Computed values

Lu$_3$AlO$_6$ (lutetium aluminum oxide) in R-3, neutral Lu interstitial, 40-atom cell
functional: SOGGA
net spin magnetisation per cell: 1 μ_B
largest on-site spin moment: 0.283 μ_B

2H-Si, substitutional F, 1 in 36
functional: r2SCAN0
remark: doubtful
net spin magnetisation per cell: 0.250 μ_B
largest on-site spin moment: 0.027 μ_B

BrCl$_2$Cs$_3$ in P-3m1, Se dopant on a Br site, 1 in 4
functional: LDA
net spin magnetisation per cell: 1 μ_B
largest on-site spin moment: 0.485 μ_B

ilmenite O$_3$SnZn, Co dopant on a Zn site, 25% Co
functional: LDA+U
net spin magnetisation per cell: 3 μ_B
largest on-site spin moment: 2.632 μ_B

MgCu2P2O8 in C2, neutral O vacancy (site 2 of 4), 52-atom cell
functional: r2SCAN+D3(BJ)
net spin magnetisation per cell: 8 μ_B
largest on-site spin moment: 0.738 μ_B

AgNi2AsO6 in R3, Pb substituting for Ag, 1 in 4
functional: AM05
remark: doubtful: the moment doesn't fit the electron count, so bands are partly filled on this k-mesh
net spin magnetisation per cell: 8.72 μ_B
largest on-site spin moment: 1.472 μ_B

N$_{12}$P$_6$SeZn$_4$ in I-43m, C dopant on a N site, 1 in 24
functional: HLE16
net spin magnetisation per cell: 0.997 μ_B
largest on-site spin moment: 0.488 μ_B

ZnTe (zinc telluride) in P6$_4$22, Sc dopant on a Zn site, 1 in 12
functional: HSE
remark: doubtful
net spin magnetisation per cell: 0.500 μ_B
largest on-site spin moment: 0.155 μ_B

chalcopyrite AlCuSe$_2$, Ir dopant on an Al site, 1 in 10
functional: r2SCAN+D3(BJ)-ATM
net spin magnetisation per cell: 2 μ_B
largest on-site spin moment: 1.092 μ_B

NaScPb$_2$O$_6$ (sodium scandium lead oxide) in R3, neutral Pb monovacancy (site 1 of 2), 30-atom cell
functional: GGA-PBEsol
net spin magnetisation per cell: 4 μ_B
largest on-site spin moment: 0.962 μ_B

Cu2HgSnTe4 in I-42m, Ru substituting for Sn, 1 in 4
functional: r²SCAN
net spin magnetisation per cell: 0.000 μ_B
largest on-site spin moment: 0.000 μ_B

F$_4$OV$_2$ in P-1, neutral F monovacancy (3-fold site), 28-atom cell
functional: GGA-PBEsol
remark: doubtful: it relaxed to a cell whose proportions differ from the given one's by over 8%
net spin magnetisation per cell: 17 μ_B
largest on-site spin moment: 1.633 μ_B

WAlO$_4$ (tungsten aluminum oxide) in C2/m, Hf dopant on an Al site, 1 in 6
functional: r2SCAN+rVV10
remark: doubtful: the cell's symmetry or starting geometry may have kept it from a lower structure
net spin magnetisation per cell: 1 μ_B
largest on-site spin moment: 0.518 μ_B

Mg$_2$O$_4$Si in Cmc2$_1$, Co dopant on a Mg site (4-fold site), 1 in 12
functional: GGA-PBEsol
net spin magnetisation per cell: 3 μ_B
largest on-site spin moment: 2.491 μ_B

rutile GeO$_2$ in P4$_2$/mnm, Na dopant on a Ge site, 1 in 16
functional: GGA-PBEsol
remark: doubtful: the moment doesn't fit the electron count, so bands are partly filled on this k-mesh
net spin magnetisation per cell: 1.887 μ_B
largest on-site spin moment: 0.245 μ_B

SrMnF6 in R-3m, Cl substituting for F, 1 in 24
functional: r2SCAN+rVV10
net spin magnetisation per cell: 12 μ_B
largest on-site spin moment: 2.572 μ_B